Calculated properties

SevenNet-0 (machine-learned potential) run on ordered Ga0.5Al0.5As0.75P0.25 (Fmm2) finished: ω_max(Γ) of the simulation cell = 367.8 cm^-1, GaAlP2–GaAlAs2 mixing energy (P-4m2 endmembers as reference) = -1.780 meV atom⁻¹
SevenNet-0 (machine-learned potential) run on ordered Ba0.5Sr0.5Zr0.5Ti0.5O3 (F-43m) finished: ω_max(Γ) of the simulation cell = 785.7 cm^-1
GGA-PBE run on Li3MgAg4 (Im-3m) finished: ω_max(Γ) of the simulation cell = 312.9 cm^-1, MgAg–LiAg mixing energy (Pm-3m endmembers as reference) = 6.064 meV atom⁻¹
PET-OMat-S (machine-learned potential) run on Ge2BiSbS5 (Cm) finished: ω_max(Γ) of the simulation cell = 270.8 cm^-1
r²SCAN run on ordered ZnTe0.5S0.5 (P-4m2) finished: ω_max(Γ) of the simulation cell = 269.1 cm^-1, ZnTe–ZnS mixing energy (F-43m endmembers as reference) = 67.64 meV atom⁻¹
MACE-MPA-0 (machine-learned potential) run on Hf4Sn2SiGeO16 (P-4m2) finished: ω_max(Γ) of the simulation cell = 939.5 cm^-1
GGA-PBEsol run on Pb3Hf2TiO9 (P3m1) finished: ω_max(Γ) of the simulation cell = 808.4 cm^-1, harmonic mean of the directional hole effective masses = 0.659 m₀
Stillinger-Weber (force field) run on ordered Zn0.75Cd0.25Te (P-43m) finished: ω_max(Γ) of the simulation cell = 271.6 cm^-1, CdTe–ZnTe mixing energy (F-43m endmembers as reference) = 6.916 meV atom⁻¹